DFT results

compound & case & functional & remark & result \\
\hline
monoclinic HfO2 & selenium atom occupying an oxygen lattice site, charge state +1, total spin 1/2, O site with CN = 3 (avg. O–Hf 2.08 Å), point group ≈ C1 & DFT-HSE06 & this charge is never the stable one & N↑ − N↓ summed over all Hf atoms 0.04 electrons; N↑ − N↓ summed over all O atoms 0.42 electrons; N↑ − N↓ summed over all Se atoms 0.54 electrons \\
bare AlN(10-10) & surface N atom (bonded to 4 Al; 0.1 Å below the adsorbate-free surface's top heavy atom; one of 2 alike) beside reacted hexafluorobutadiene (split into 3 × F (on Al) and C4F3 (on Al and N)), coverage 1.08 per nm² & PBEsol ΔSCF on r2SCAN+rVV10 geometries & its lab check passed, but had no case like this; other products may be lower & N 1s binding energy (referenced to the vacuum level of the adsorbate-free surface, calibrated to one measured line) 401.02 eV; N 1s CLS relative to the substrate component -0.33 eV \\